1. RhCuIn2 (No. 123): r²SCAN resistivity times mean free path along worst axis 14.7 ×10⁻¹⁶ Ω m²
2. La5Au4Ga (No. 123): r²SCAN resistivity times mean free path along worst axis 21.1 ×10⁻¹⁶ Ω m²
3. Pd2CuGa (No. 123): r²SCAN resistivity times mean free path along worst axis 24.6 ×10⁻¹⁶ Ω m²
4. Ti2Rh5Al (Pbam): r²SCAN resistivity times mean free path along worst axis 36.7 ×10⁻¹⁶ Ω m²
5. Ag8Ga2Al3 (No. 12): r²SCAN resistivity times mean free path along worst axis 20.5 ×10⁻¹⁶ Ω m²
6. Hf3Ti7Ga3Sb3 (No. 189): r²SCAN resistivity times mean free path along worst axis 35.5 ×10⁻¹⁶ Ω m²
7. Sr2Cu15Zn2 (No. 166): r²SCAN resistivity times mean free path along worst axis 15.8 ×10⁻¹⁶ Ω m²
8. Y3Mg2Zn (No. 123): r²SCAN resistivity times mean free path along worst axis 22.3 ×10⁻¹⁶ Ω m², spin polarisation of current 17 %
9. RhP (No. 62): r²SCAN resistivity times mean free path along worst axis 30.7 ×10⁻¹⁶ Ω m²
10. Ni8Si2P (No. 12): r²SCAN resistivity times mean free path along worst axis 28.8 ×10⁻¹⁶ Ω m²
11. CaYRh2Ga (No. 44): r²SCAN resistivity times mean free path along worst axis 21.5 ×10⁻¹⁶ Ω m²
12. Mg3Au12In (No. 123): r²SCAN resistivity times mean free path along worst axis 12.4 ×10⁻¹⁶ Ω m²
13. ZrV (No. 129): r²SCAN resistivity times mean free path along worst axis 17.2 ×10⁻¹⁶ Ω m²
14. Ti4C3P (P63/mmc): r²SCAN resistivity times mean free path along worst axis 41.5 ×10⁻¹⁶ Ω m²
15. HfZrCr4 (F222): r²SCAN resistivity times mean free path along worst axis 50.9 ×10⁻¹⁶ Ω m²
16. Cr4MnGa (No. 12): r²SCAN resistivity times mean free path along worst axis 21.6 ×10⁻¹⁶ Ω m²
17. Sr3Ir2Ga9 (No. 71): r²SCAN resistivity times mean free path along worst axis 49.0 ×10⁻¹⁶ Ω m²
18. Y3Fe2Ge3 (No. 63): r²SCAN resistivity times mean free path along worst axis 142 ×10⁻¹⁶ Ω m²
19. Y3Rh2PtIn3 (No. 189): r²SCAN resistivity times mean free path along worst axis 25.8 ×10⁻¹⁶ Ω m²
20. Pd4PtAg (No. 70): r²SCAN resistivity times mean free path along worst axis 15.4 ×10⁻¹⁶ Ω m², spin polarisation of current 17 %
21. Cu3Au2Zn8 (Cmmm): r²SCAN resistivity times mean free path along worst axis 11.6 ×10⁻¹⁶ Ω m²
22. ScTiPd4 (Cmcm): r²SCAN resistivity times mean free path along worst axis 38.8 ×10⁻¹⁶ Ω m²
23. ScHfNi4Ga2 (No. 187): r²SCAN resistivity times mean free path along worst axis 19.6 ×10⁻¹⁶ Ω m²
24. Ba2Ni2Ga3 (No. 12): r²SCAN resistivity times mean free path along worst axis 24.9 ×10⁻¹⁶ Ω m²
25. β-MoB (Cmcm): r²SCAN resistivity times mean free path along worst axis 9.27 ×10⁻¹⁶ Ω m²
26. Ni2GaP (No. 14): r²SCAN resistivity times mean free path along worst axis 20.3 ×10⁻¹⁶ Ω m²
27. Y3Zr7Ir4 (No. 12): r²SCAN resistivity times mean free path along worst axis 35.6 ×10⁻¹⁶ Ω m²
28. Ti3PtGa2 (No. 123): r²SCAN resistivity times mean free path along worst axis 32.0 ×10⁻¹⁶ Ω m²
29. MgNi2As (Cmcm): r²SCAN resistivity times mean free path along worst axis 18.2 ×10⁻¹⁶ Ω m²
30. CoSnAs (No. 31): r²SCAN resistivity times mean free path along worst axis 18.3 ×10⁻¹⁶ Ω m²
31. Ce2Co12P7 (No. 174): r²SCAN resistivity times mean free path along worst axis 88.1 ×10⁻¹⁶ Ω m², spin polarisation of current 93 %
32. IrB3 (No. 194): r²SCAN resistivity times mean free path along worst axis 12.2 ×10⁻¹⁶ Ω m²